Formula & Space group & System & Method & Remark & Result \\
\hline
W2NaK3O8 & #15 & - & G0W0@r²SCAN (with r²SCAN's spin-orbit coupling added) & - & computed least direct gap by G0W0 with spin-orbit coupling 7.79 eV; computed excess of the least direct gap over the band gap by G0W0 with spin-orbit coupling 0.00 eV \\
Ag2Mg3La & #191 & - & DFT (r2SCAN) & - & shear modulus 20 GPa; Young's modulus 54 GPa \\
K4SrU3O12 & Im-3m & (310) surface & DFT (r2SCAN) & may be polar & surface energy 0.89 J/m2 \\
SrAl2Si2O8 & C2/c & - & DFT (r2SCAN) & - & formation energy -3.26 eV/atom \\
tetradymite-type Bi2Te2Se & - & Co_i defect & the study of a defect (r²SCAN+rVV10, against HSE06's band edges) & - & defect's formation energy in mid-gap, under the growth that favours it 0.98 eV; interstitial's formation energy in mid-gap, from its element 0.98 eV \\
Ga2Co2Ge(10-10) slab & #164 & spin-unpolarized & DFT (r2SCAN) & - & surface energy 1.54 J/m2 \\
ZnMg2O3 & #164 & - & DFT (r2SCAN) & - & electrons' distance to the next band at their edge 3.47 eV; holes' least distance to the next band, among the states near their edge 0.00 eV; hole mass in the lightest direction 2.15 mₑ; hole mass in the heaviest direction 5.95 mₑ; distance from the holes' edge to the other spin's 0.00 eV; holes' distance to the next band at their edge 0.00 eV \\
Mg2VO3 & Immm & neutral V vacancy & r²SCAN+U & - & change of the net moment by a vacancy 1 μB \\